Ni<sub>2</sub>Ag<sub>2</sub>In<sub>5</sub>Bi (space group #156), -1.5% biaxial strain in the (0001) plane | DFT-r2SCAN | strain perpendicular to the (0001) plane 1.861 %
Ni2CuIn2 (space group P-3m1), +1.5% biaxial strain in the (0001) plane | DFT-r2SCAN | strain perpendicular to the (0001) plane -1.041 %
Hf<sub>4</sub>N<sub>3</sub> (space group #166), +3% biaxial strain in the (0001) plane | DFT-r2SCAN | strain perpendicular to the (0001) plane -1.798 %
ScV<sub>2</sub> (space group #191), +3% biaxial strain in the (0001) plane | DFT-r2SCAN | strain perpendicular to the (0001) plane -1.966 %
WMoSi3C5 (space group R3m), -4.5% biaxial strain in the (0001) plane | DFT-r2SCAN | strain perpendicular to the (0001) plane 2.158 %
Sn2PtS3Se3 (space group P3m1), +0.8% biaxial strain in the (0001) plane | HSE06+D3 | strain perpendicular to the (0001) plane -0.923 %
SnTe<sub>2</sub> (space group #186), -1% biaxial strain in the (0001) plane | r2SCAN+rVV10 | strain perpendicular to the (0001) plane 1.877 %
Ca<sub>3</sub>Ga<sub>3</sub>Si<sub>2</sub>SbO<sub>14</sub> (space group #150), +3% biaxial strain in the (0001) plane | DFT-HSE06 | strain perpendicular to the (0001) plane -2.180 %
Sc<sub>4</sub>CdCu<sub>2</sub>Zn (space group #166), -1.5% biaxial strain in the (0001) plane | DFT-r2SCAN | strain perpendicular to the (0001) plane 0.948 %
TiRuBr<sub>6</sub> (space group #162), +0.5% biaxial strain in the (0001) plane | r2SCAN+rVV10 | strain perpendicular to the (0001) plane -0.116 %
InGa7Te3Se5 (space group P3m1), -3% biaxial strain in the (0001) plane | HSE06+D3 | strain perpendicular to the (0001) plane 1.439 %
HfPt<sub>2</sub>Se<sub>5</sub>Te (space group #156), +0.75% biaxial strain in the (0001) plane | r2SCAN+rVV10 | strain perpendicular to the (0001) plane -1.100 %
Ti<sub>3</sub>CoPt<sub>2</sub>Si<sub>3</sub> (space group #156), +2% biaxial strain in the (0001) plane | DFT-r2SCAN | strain perpendicular to the (0001) plane -1.931 %
Cd2Hg4S3Se3 (space group P3m1), +2.4% biaxial strain in the (0001) plane | DFT-r2SCAN | strain perpendicular to the (0001) plane -2.138 %
Zr6IrSb2 (space group P-62m), +1.2% biaxial strain in the (0001) plane | DFT-r2SCAN | strain perpendicular to the (0001) plane -0.988 %
TaNb<sub>6</sub>WC<sub>4</sub> (space group #156), -1% biaxial strain in the (0001) plane | DFT-r2SCAN | strain perpendicular to the (0001) plane 0.579 %